amorphous HfO₂ with 6.7 OH per 100 Å² of surface, reaction O-H* + HfCp(NMe2)3 → O-Hf(C5H5)(NMe2)2* + HNMe2 (HfCp(NMe2)3 = (cyclopentadienyl)tris(dimethylamido)hafnium) at a full inhibitor layer of methanesulfonic acid (bound by MeSO3H + OH* → CH3SO3* + H2O; 4.2 per nm²), less one molecule per cell,, 1.19 nm² cell, gas at 10 Pa by transition-state theory on optB88-vdW//r2SCAN+rVV10 (remark: not checked against measurements; a spectator ligand has slipped on or left its metal; an unconfirmed saddle; one patch of a glass that a learned potential made; the reference layer relaxed to a lower form; with estimated vibrations) → log10 of the net rate per site in s⁻¹ at 150 °C, for this reaction in the absence of competing ones -13.3, log10 of the net rate per site in s⁻¹ at 250 °C, for this reaction in the absence of competing ones -12.1, log10 of the net rate per site in s⁻¹ at 350 °C, for this reaction in the absence of competing ones -11.4
clean (110) surface of molybdenum, reaction pyridine → C5H4N* + H* (by C-H scission), 1.12 nm² cell, gas at 10 Pa by transition-state theory on r2SCAN+rVV10 (remark: this method missed its lab check on sticking probabilities; assumes that the H is carried off) → log10 of the net rate per site in s⁻¹ at 150 °C, for this reaction in the absence of competing ones 4.4, log10 of the net rate per site in s⁻¹ at 250 °C, for this reaction in the absence of competing ones 4.4, log10 of the net rate per site in s⁻¹ at 350 °C, for this reaction in the absence of competing ones 4.4, log10 of the net rate per site in s⁻¹ at 450 °C, for this reaction in the absence of competing ones 4.3
amorphous Ta2O5 with 4.7 OH per nm², reaction O-H* + Hf(MeCp)2Me2 → O-Hf(MeCp)Me2* + MeCpH (Hf(MeCp)2Me2 = dimethylbis(methylcyclopentadienyl)hafnium), 1.27 nm² cell, gas at 10 Pa by transition-state theory on ωB97M-V//r2SCAN+rVV10 (remark: r2SCAN+rVV10 missed its lab check on sticking probabilities; one patch of a glass that a learned potential made; the slab has a lower form; with estimated vibrations) → log10 of the net rate per site in s⁻¹ at 150 °C, for this reaction in the absence of competing ones -5.8, log10 of the net rate per site in s⁻¹ at 250 °C, for this reaction in the absence of competing ones -3.2, log10 of the net rate per site in s⁻¹ at 350 °C, for this reaction in the absence of competing ones -3.0, log10 of the net rate per site in s⁻¹ at 450 °C, for this reaction in the absence of competing ones -2.9
wurtzite-structure (B4) CoO(0001) with 5.7 bridging OH per nm², standing in for the native oxide of cobalt, reaction [C2H3O2]* + MoCl5 → Cl* + [C2H3O2]MoCl4* at a full inhibitor layer of acetic acid (bound by AcOH + OH* → C2H3O2* + H2O; 5.7 per nm²), less one molecule per cell,, 1.40 nm² cell, gas at 10 Pa by transition-state theory on optB88-vdW//r2SCAN+rVV10 (remark: not checked against measurements; from a constrained structure, not a true saddle; its electronic state is in doubt; other bonds change too; the product can fall back, so it assumes a further step that takes 1 s; this method nearly closes the oxide's gap; with estimated vibrations) → log10 of the net rate per site in s⁻¹ at 250 °C, for this reaction in the absence of competing ones -5.6, log10 of the net rate per site in s⁻¹ at 400 °C, for this reaction in the absence of competing ones -6.9, log10 of the net rate per site in s⁻¹ at 550 °C, for this reaction in the absence of competing ones -8.1